Simulation summary

Ag2FeF6 (space group C2/m) was studied in r2SCAN+U, where its ωp equals 1.33 eV, its root-mean-square Fermi velocity equals 1.42 ×10⁵ m/s, its λ × ρ0 equals 42.0 ×10⁻¹⁶ Ω m², its lowest free-carrier plasma energy equals 0.61 eV, its max. plasma freq. equals 1.94 eV and its ρ × λ (best axis) equals 19.8 ×10⁻¹⁶ Ω m².